We ran r2SCAN meta-GGA on ordered YNiCuZn0.5Cd0.5 [#6] ((1,1) superlattice) and found that its DOS near EF (about ±0.4 eV) is 0.560 states/eV per atom.
We ran DFT (PBEsol) on AgAuTi6 [#210] ((2,2) superlattice) and found that its V/N is 16 A^3/atom.
When AgAs2CuS2 [#14] ((2,2) superlattice) is calculated with SG4, the ΔHf is -0.1 eV atom⁻¹.
We ran DFT (PBEsol) on BaCuLaS3 [#11] and found that its ΔHf is -1.7 eV atom⁻¹.
When ordered RbAl0.5Ga0.5S2 [#5] ((1,1) superlattice) is calculated with HSEsol, the calculated band gap Eg is 4.0 eV.
We ran MS1 on ordered RbAlAs0.5P0.5 [#13] ((2,2) superlattice) (remark: doubtful: it includes the strain energy of another functional's geometry) and found that its ΔHf is -0.5 eV atom⁻¹.
We ran vdW-DF-C09 on BiCo2In2Ni2Sb [#6] ((1,1) superlattice) and found that its ΔHf is 0.1 eV atom⁻¹.
We ran MS0 on ordered Si0.5Ge0.5O2 [#17] ((4,4) superlattice) and found that its orientationally averaged effective hole mass (harmonic average) is 4.314 m_e.
We ran MACE-MPA-0 (machine-learned potential) on Al3CuPt [#10] ((1,1) superlattice) and found that its V/N is 15 A^3/atom.
We ran WC on ordered Zn0.5Cd0.5TiO3 [#146] ((1,1) superlattice) (remark: doubtful) and found that its conduction-band effective mass is 2.27 m_e.
When BiCoGaInLa [#25] ((2,2) superlattice) is calculated with DFT (PBEsol), the V/N is 23 A^3/atom.
When ordered Zr0.5Ti0.5Mn2 [#216] is calculated with mBEEF (remark: doubtful), the DOS near EF (about ±0.4 eV) is 0.833 states/eV per atom, the degree of spin polarisation around EF is 24.60 % and the largest local spin magnetic moment μ_spin is 1.354 μB.